{"formula": "bare Cu(111)", "case": "reaction [C5H4N]* + Ru(PhEt)(Et-chd) → [C5H4N]Ru(PhEt)* + Et-chd (Ru(PhEt)(Et-chd) = (1-ethyl-1,4-cyclohexadiene)(ethylbenzene)ruthenium) at a full inhibitor layer of pyridine (bound by pyridine → C5H4N* + ½ H2; 4.7 per nm²), less one molecule per cell,, 1.48 nm² cell", "xc": "r²SCAN+rVV10", "remark": "not checked against measurements", "reaction energy from the separated reactants to the separated products [eV]": 0.16}
{"formula": "methylated amorphous SiO2 (a model of SiOCH), with 2.8 Si-CH3 and 1.4 OH per nm², carrying the product of O-H* + CoCp2 → O-Co(C5H5)* + CpH", "case": "reaction Co(C5H5)* + H2 → CoH* + CpH, 1.45 nm² cell", "xc": "optB88-vdW//r²SCAN+rVV10", "remark": "not checked against measurements; one patch of a glass that a learned potential made; the precursor's own reaction is doubtful; the slab may have a lower form", "adsorbed-product state energy with respect to the isolated reactants [eV]": -0.06, "reaction energy from the separated reactants to the separated products [eV]": 2.08, "desorption energy E_des of the gas-phase product [eV]": 2.14}
{"formula": "bare W(110)", "case": "reaction C7H18NO2Si* → C3H8N* + C4H10O2Si* at a full inhibitor layer of (3-aminopropyl)triethoxysilane (bound by APTES → SiC7H18NO2* + C2H5O*; 1.3 per nm²), 1.48 nm² cell", "xc": "optB88-vdW//r²SCAN+rVV10", "remark": "r2SCAN+rVV10 missed its lab check on layers' densities and losses; the products may lie far above their lowest places", "heat of reaction at the DFT energy level (ΔE), to adsorbed products [eV]": 0.22}
{"formula": "Ru(0001) (clean surface)", "case": "reaction [C5H14NSi]* + HfCp2Me2 → Me* + [C5H14NSi]Hf(C5H5)2Me* (HfCp2Me2 = bis(cyclopentadienyl)dimethylhafnium) at a full inhibitor layer of (dimethylamino)trimethylsilane (bound by SiMe3(NMe2) → SiC5H14N* + ½ H2; 1.9 per nm²), 1.57 nm² cell", "xc": "optB88-vdW//r²SCAN+rVV10", "remark": "not checked against measurements", "adsorbed-product state energy with respect to the isolated reactants [eV]": 0.07}
{"formula": "bare TiN(100) slab", "case": "reaction [C4H9S]* + GaCl3 → Cl* + [C4H9S]GaCl2 at a full inhibitor layer of butanethiol (bound by BuSH → C4H9S* + ½ H2; 5.6 per nm²), less one molecule per cell,, 1.78 nm² cell", "xc": "r²SCAN+rVV10", "remark": "not checked against measurements; in the adsorbed product the ligand only bridges to the surface; the reference layer relaxed to a lower form", "adsorbed-product state energy with respect to the isolated reactants [eV]": -1.31}
{"formula": "a-HfO₂ (6.7 OH/nm²)", "case": "reaction C4H11O3Si* + H2O → Si(nBu)(OH)3 + OH* at a full inhibitor layer of butyltrihydroxysilane (bound by Si(nBu)(OH)3 + OH* → SiC4H11O3* + H2O; 4.2 per nm²), 1.19 nm² cell", "xc": "HSE06-D3(BJ)//r²SCAN+rVV10", "remark": "r2SCAN+rVV10 missed its lab check on layers' densities and losses; one patch of a glass that a learned potential made; the reference surface relaxed to a lower form", "adsorbed-product state energy with respect to the isolated reactants [eV]": -0.02, "reaction energy from the separated reactants to the separated products [eV]": 1.28, "desorption energy E_des of the gas-phase product [eV]": 1.30}
{"formula": "a-Si₃N₄ surface bearing 4.3 NH₂ groups and 4.3 NH groups per nm²", "case": "reaction [C8H17O3P]H* + Ru(EtCp)2 → [C8H17O3P]Ru(EtCp)* + EtCpH (Ru(EtCp)2 = bis(ethylcyclopentadienyl)ruthenium) at a full inhibitor layer of octylphosphonic acid (bound by OctPO3H2 + NH2* → PC8H18O3* + NH3; 4.3 per nm²), less one molecule per cell,, 1.16 nm² cell", "xc": "ωB97M-V//r²SCAN+rVV10", "remark": "not checked against measurements; its edge-sharing tetrahedra may be unusually reactive; one patch of a glass that a learned potential made; the reference layer relaxed to a lower form; the slab has a lower form", "adsorbed-product state energy with respect to the isolated reactants [eV]": 0.91}
{"formula": "amorphous WO3 with 4.1 OH per nm² (a model of tungsten's native oxide), carrying the product of O-H* + Mo(cht)(CO)3 → O-Mo(CO)3(cht·H)*", "case": "reaction Mo(CO)3(cht·H)* + H2 → MoH(CO)3(cht·H)* + H* (with that H on an atom that held the fragment), 1.46 nm² cell", "xc": "r²SCAN+rVV10", "remark": "not checked against measurements; a product has no bond to the surface, and might desorb; one patch of a glass that a learned potential made; other bonds change too; the precursor's own reaction is doubtful", "adsorbed-product state energy with respect to the isolated reactants [eV]": 0.08}
{"formula": "Si(100)-(2×1), with one H on each dimer atom, carrying the product of Mo(MeCp)(CO)2(NO) → Mo(MeCp)(CO)(NO)* + CO", "case": "reaction MoH(MeCp)(CO)(NO)* + H2 → MoH2(CO)(NO)* + MeCpH, 1.18 nm² cell", "xc": "ωB97M-V//r²SCAN+rVV10", "remark": "not checked against measurements; other bonds change too", "adsorbed-product state energy with respect to the isolated reactants [eV]": 1.37, "desorption energy E_des of the gas-phase product [eV]": 1.79}
{"formula": "Si₀.₅Ge₀.₅(100) surface with each dimer's Si bearing OH and its Ge bearing H, on alternate sides of the dimer row", "case": "reaction O-H* + MoO2Cl2 → O-MoO2Cl* + HCl, 1.22 nm² cell", "xc": "r²SCAN+rVV10", "remark": "not checked against measurements; one random arrangement of the alloy", "adsorbed-product state energy with respect to the isolated reactants [eV]": -0.51, "reaction energy from the separated reactants to the separated products [eV]": -0.38, "desorption energy E_des of the gas-phase product [eV]": 0.13}
{"formula": "amorphous MoO₃ with an OH density of 4.1 nm⁻², as a model of native Mo oxide", "case": "reaction Ru(tmm)(CO)3 → Ru(tmm)(CO)2* + CO (Ru(tmm)(CO)3 = tricarbonyl(trimethylenemethane)ruthenium) at a full inhibitor layer of aniline (bound by aniline + OH* → C6H6N* + H2O; 2.7 per nm²), 1.46 nm² cell", "xc": "rev-vdW-DF2//r²SCAN+rVV10", "remark": "not checked against measurements; a structure isn't fully relaxed; one patch of a glass that a learned potential made", "reaction energy from the separated reactants to the separated products [eV]": 0.84}
{"formula": "Mo(110)-(2×1)-O (0.5 ML, threefold hollow sites)", "case": "reaction C4H9S* → C4H9* + S* at a full inhibitor layer of butanethiol (bound by BuSH → C4H9S* + ½ H2; 5.0 per nm²), 1.82 nm² cell", "xc": "rev-vdW-DF2//r²SCAN+rVV10", "remark": "r2SCAN+rVV10 missed its lab check on layers' densities and losses; the products may lie far above their lowest places", "heat of reaction at the DFT energy level (ΔE), to adsorbed products [eV]": 0.38}